Q: What does LAK ΔSCF on r2SCAN geometries give for a Hf atom (bonded to 4 O at 1.97 to 2.08 Å, 1 Pt at 2.67 Å and 1 N at 2.74 Å; bonded to the added N; 2.5 Å into the monoclinic HfO2(010) from the electrode's outer plane) at interstitial N (1.2 Å outside the electrode's outer plane) in a stack of m-HfO2(010) sandwiched by Pt(111) electrodes (remark: atoms' shifts narrowly missed their lab check; one small model of the interface; the oxide's binding energies are probably too high)?
A: The Hf 4f binding-energy shift from gaseous HfF4 (Fermi-level reference for the solid, vacuum-level reference for the gas) is -9.18 eV.